Simulation summary

Crystal; System; Theory; Closest Bi···Bi contact within the cluster [angstrom]; Closest contact with a surface Si atom [angstrom]; net atomic charge summed over the cluster, Bader method [e]; Cluster-projected net spin moment, Hirshfeld scheme [Bohr magnetons]; Cluster adhesion energy referenced to the unrelaxed gas-phase cluster in its supported shape (positive means bound) [eV]
cluster of 2 Bi atoms on adsorbate-free Si(100) in the p(2×2) buckled-dimer reconstruction; energetically preferred flat adsorption geometry; r²SCAN+rVV10; 3.04; 2.70; 0.17; 0.0; 5.03